Computed values

near-interfacial V_O in an amorphous Al2O3/In3GaZn2O8 bilayer, both layers amorphous, distance to interface 1 = 3.9 Å, in a-In3GaZn2O8, nearest neighbors 1 × Ga, 2 × In, 1 × Zn
functional: HISS
remark: one site in one model; one charge is only metastable; the glass itself may hold the carrier; the defect moves or rebonds away from this site; not converged with the cell's size; a charge may be bound only by the small cell; a lower structure may be missing; the same calculation in HSE06 missed its lab check
transition level above valence band of amorphous In3GaZn2O8 (+2/+1): 3.94 eV

monoclinic gallia, defect pair of a native oxygen interstitial and a silicon-for-gallium substitution, lowest-energy configuration for each charge state
functional: HSE06 hybrid DFT
remark: not checked against measurements
change in formation energy at a hydrostatic volume change of -1.5% (charge -1, Fermi level at the valence band top): 104 meV
change in formation energy at a hydrostatic volume change of +1.5% (charge -1, Fermi level at the valence band top): -106 meV
change in formation energy at +2% biaxial strain in the (001) plane (charge -1, Fermi level at the valence band top): -309 meV
change in formation energy at -1% strain under uniaxial stress along [100] (charge -1, Fermi level at the valence band top): 2 meV
change in formation energy at +1% strain under uniaxial stress along [100] (charge -1, Fermi level at the valence band top): -4 meV

CH3O adlayer on Si-terminated CoSi2(111), lateral cell area: 1.12 nm²
functional: optB88-vdW//rev-vdW-DF2
remark: not checked against measurements; the surface itself rearranges; may be far too high, as forms that rebuild the surface were set aside
mean formation energy per adsorbate (11.7 per nm², against CH4(g), H2O(g) and H2(g)): 0.54 eV
mean formation energy per adsorbate (12.6 per nm², against CH4(g), H2O(g) and H2(g)): 0.77 eV

gaseous Co(C2H4), name: (ethylene)cobalt
functional: PBE0-D3(BJ)//ωB97X-D3(BJ)
remark: a ground state's spin is unsure
electronic energy of the quartet relative to the doublet: -0.02 eV

the gas-phase dissociation B(SiH3)Cl2⁻ → BCl2 + SiH3⁻
functional: ωB97M-V//ωB97X-D3(BJ)
remark: not checked against measurements
dissociation energy at 0 K: 3.05 eV

monoclinic zirconium oxide, hydrogen interstitial, charge 0, spin 1/2, about C1 symmetry, nucleus: Zr with 7 O at 2.05 to 2.30 Å, 5.71 Å from the atom with the most spin
functional: PBEsol on HSE06 geometries
remark: hardly checked against measurements for such a metal; this charge is never the stable one; much of the isotropic part may be the PAW potential's error; the isotropic part is numerically unsure by about 3 MHz; the orbital term is left out, and may be large; the isotropic part lacks core polarization
isotropic ⁹¹Zr hyperfine coupling a: -6.71 MHz

Cl in place of Al at the RuAl(110) / TiN(111) (Ti-terminated) coincidence interface, Al replaced by a solute atom 1.5 Å from the interface, coverage one solute per 1.64 nm², 13 and 21 surface cells matched, relative rotation 11.3°, TiN strained 1.7% and -1.2%
functional: r2SCAN meta-GGA
remark: not checked against measurements; an idealized interface, with no sites tried inside the TiN
segregation energy from a substitutional site in bulk RuAl (negative if bound): -1.50 eV

surface reaction CH3CH2C(O)CHCHCHCHCH(ads) + O(ads) → CH3CH2C(O)CHCHCCHCH(ads) + OH(ads) on Mo(110)
functional: rev-vdW-DF2
remark: this method missed its lab check
activation barrier from the separately adsorbed reactants: 1.37 eV

SiClCH3* → CH3* + SiCl* step on the Si-terminated IrSi(011) surface, indexed with b < a < c
functional: harmonic transition-state theory on rev-vdW-DF2
remark: this method missed its lab check on barriers
log10 of the forward rate constant in s⁻¹ (200 °C): 3.0
log10 of the forward rate constant in s⁻¹ (300 °C): 4.8
log10 of the forward rate constant in s⁻¹ (400 °C): 6.0
log10 of the backward rate constant in s⁻¹ (300 °C, per site at unit coverages): 5.4

Ru(EtCp)2 adsorbed on Si0.5Ge0.5(100)-(2×1), with one H on each dimer atom, adsorbed without dissociation, 0.82/nm²
functional: r2SCAN+rVV10
remark: one random arrangement of the alloy
shortest nonbonded distance from adsorbate Ru to surface H: 3.15 Å
largest change in Ru-C bond length on adsorption: 0.018 Å

gas-phase DI process e⁻ + C2F5CH=CH2 → 2e⁻ + CH2CHCF2CF2⁺ + F, parent molecule: 3,3,4,4,4-pentafluoro-1-butene
functional: ωB97M-V//ωB97X-D3(BJ)
thermochemical threshold energy at 0 K: 13.64 eV

β-trisilicon tetranitride, arsenic-for-silicon substitution, 1E20 defects/cm3 of charge -1, As shifted off its lattice site (interstitial-like, adjacent vacancy), no phonon scattering by carriers, direction-averaged
functional: r2SCAN + T-matrix and Boltzmann transport
remark: this method missed its lab check on dopants that give free carriers; the defect's scattering is probably a little low; may not be converged in the phonon mesh; this method makes the pure crystal's conductivity far too high; a defect's relative effect may be much too large
reduction of the lattice thermal conductivity at 300 K: 60 %

amorphous SiO2 with 4.1 OH per nm², C atom (in a molecule with no bond to the surface; bonded to 2 H, C and Ru) of intact adsorbed RuCpEt(CO)2, coverage 0.69 per nm²
functional: r2SCAN ΔSCF on r2SCAN+rVV10 geometries
remark: not checked against measurements; one small patch, and a learned potential made the glass; the surface is metastable, as it has a lower form
core-level C 1s binding-energy shift (relative to C bonded to 2 H, C and Ru in gaseous RuCpEt(CO)2): -0.59 eV
initial-state part of the C 1s shift (relative to C bonded to 2 H, C and Ru in gaseous RuCpEt(CO)2): 0.11 eV
final-state (screening) part of the C 1s shift (relative to C bonded to 2 H, C and Ru in gaseous RuCpEt(CO)2): -0.70 eV

adsorbed HN(CH3)2 on Co/Si-terminated CoSi(100)
functional: rev-vdW-DF2
remark: this method missed its lab check
adsorption energy (negative if bound): -1.48 eV
formation energy (against CH4(g), NH3(g) and H2(g)): 0.41 eV

adsorbate-free Rh(111), N atom (bonded to 2 H and C, and to Rh of the surface) of intact adsorbed MeNH2, surface coverage 1.01 nm⁻²
functional: RPBE ΔSCF on r2SCAN+rVV10 geometries
remark: not checked against measurements
core-level N 1s binding-energy shift (relative to N bonded to 2 H and C in gaseous MeNH2, after adding the adsorbate-free surface's work function): -0.21 eV

Σ53 (720)[001] symmetric tilt grain boundary in fcc Cu
functional: r2SCAN meta-GGA
remark: this method missed its lab check
grain boundary energy: 1.009 J/m²
excess volume per area: 0.28 Å

process e⁻ + CH2=CHCN → CH2CCN⁻ + H (DEA, gas phase), parent molecule: acrylonitrile
functional: B2GP-PLYP-D3(BJ)//ωB97X-D3(BJ)
remark: not checked against measurements
thermochemical threshold energy at 0 K: 2.51 eV

zinc-blende GaAs (F-43m), interstitial Al
functional: HSE06 hybrid DFT
remark: a lower state may be missing; this method missed its lab check
lowest stable charge: 0.00 e

gaseous WHCl⁺, quartet, cation of: chlorohydridotungsten
functional: ωB97X-D3(BJ)
zero-point energy: 0.189 eV

low-density a-InGaZnO4 (ρ = 5.53 g/cm³), O atom (neighbours Ga at 1.89 Å (which has 4 O), Zn at 2.07 Å (5 O), In at 2.18 Å (5 O), In at 2.34 Å (6 O); H at 2.25 Å; 2.25 Å from the defect) at interstitial H (charge 0; as H on metal; nearest metals Zn at 1.8 Å, In at 2.4 Å, Zn at 2.5 Å, In at 2.9 Å and Ga at 3.2 Å)
functional: HSE06 on r2SCAN geometries
remark: a learned potential made the glass; this form is never the stable one in HSE06
net s spin on the atom (in its PAW sphere): 0.006 electrons
net p spin on the atom (in its PAW sphere): 0.061 electrons

aluminium (Al) (Fm-3m), (111) cleavage through a layer of substitutional Ni on Al sites, 3.63 Ni atoms/nm² (1 per 4 primitive surface cells), charge-neutral supercell, cleaved between atomic layers 2.30 Å apart
functional: r2SCAN meta-GGA
traction (at a rigid opening of 2.2 Å): 2.60 GPa

one W adatom on freestanding intact graphene with the in-plane lattice expanded by 2% biaxially, at its landing site
functional: r2SCAN+rVV10
remark: this method missed its lab check
distance from the sheet's mid-plane: 2.29 Å

B20 ruthenium monosilicide, iodine-for-silicon substitution
functional: r2SCAN with HSE06 band edges
remark: an unsure finite-size correction; spin-orbit coupling matters here, and is left out; this method missed its lab check
transition level above valence band (+3/+2): 0.35 eV
transition level below conduction band (+3/+2): 0.39 eV

CH3C(CH2)NH2 adsorbed on Ni-terminated δ-Ni2Si(100) (axes b < a < c)
functional: rev-vdW-DF2
zero-point energy change on adsorption: 0.07 eV
net Bader charge on the adsorbate: 0.01 e
work function change on adsorption (one adsorbate per 1.05 nm²): -1.11 eV
highest harmonic wavenumber of the adsorbate: 3416 cm-1

polar orthorhombic (Pca21) HfO2 with Sc on 6.25% of the cation sites and F on 3.12% of the anion sites, stress-free, one quasi-random Hf30Sc2O62F2 cell, uniform polarization reversal with oxygen crossing the cation planes, through Pbcm
functional: r2SCAN+rVV10
mean travel of the anions relative to the cations: 0.696 Å
effective charge of an anion over its travel: -1.97 e

isolated system of one neutral boron atom and one neutral tellurium atom, ΔE = E_pair − ΣE_atom, lowest electronic state identified
functional: scalar-relativistic Hartree-Fock
remark: not checked against measurements
interaction energy (0.15 Å apart): 8604.4 eV
interaction energy (0.2 Å apart): 5059.1 eV
interaction energy (0.25 Å apart): 3172.6 eV
interaction energy (0.3 Å apart): 2090.9 eV
interaction energy (0.35 Å apart): 1447.9 eV
interaction energy (0.4 Å apart): 1046.0 eV

amorphous Ga-Zn oxide (Ga:Zn = 5:1), Ga atom (bonded to 4 O; 3.30 Å from the defect) at an O vacancy holding one H (charge +1; as H on metal; the missing O was bonded to 2 Ga and 1 Zn; nearest metals Ga at 1.9 Å, Ga at 2.0 Å, Ga at 3.2 Å, Ga at 3.3 Å and Zn at 3.5 Å)
functional: r2SCAN meta-GGA
remark: such values missed their lab check; a learned potential made the glass
quadrupole coupling C_Q of ⁷¹Ga: -16.6 MHz
field-gradient asymmetry η: 0.78

Al in place of Hf paired with a vacancy of O at the 180° domain wall on (010) in polar orthorhombic (Pca21) HfO2, with the tetragonal pattern reversed and the polar layers in register, which is locally Pbca, charge +1, defect at (0, 0, 0) and (-0.25, -0.25, 0.25) of the non-polar parent's cell, 3-fold O site, one defect per 53 Å² of wall, wall moving with oxygen crossing the cation plane
functional: r2SCAN+rVV10
remark: not checked against measurements
barrier for the same area of wall without the defect: 0.826 eV

zinc blende aluminium phosphide, sodium-for-aluminum substitution, -2 charge state, 1 × 10²⁰ defects per cm³, excluding phonon scattering by free carriers
functional: r2SCAN + T-matrix and Boltzmann transport
remark: this method missed its lab check on dopants that give free carriers; the defect's scattering is probably a little low
reduction of the lattice thermal conductivity at 300 K: 56 %
added thermal resistivity at 300 K: 12 m K/kW

the (321) twin boundary in β-Sn
functional: DFT (PBEsol)
remark: not checked against measurements; the work of separation may be too high; the cut leaves faces that lie above the crystal's plain ones; the boundary is a wide layer
work of separation: 1.02 J/m²

H atom transfer from adsorbed Si3H8 to the Si-terminated NiSi2(111) surface, leaving SiH3SiH2SiH2*
functional: RPBE//rev-vdW-DF2
remark: the reactant is unbound in this method, so this means little
activation barrier from the adsorbed reactant: 0.87 eV

third intermediate in the aqueous cleavage of the Si-N bond of Si(NHSiH3)(OSiH3)(OH)-NHSiH3 (a cluster model of silicon oxynitride) by HF with H3O⁺, 3 further explicit waters, etchant at 1 mol/L, its parts already together, associative path; at this point: adduct
functional: B3LYP-D4/C-PCM
Si-N distance (bond to the leaving group): 1.935 Å
Si-F distance (new bond): 1.632 Å
angle between the new bond and the bond to the leaving group: 88 degrees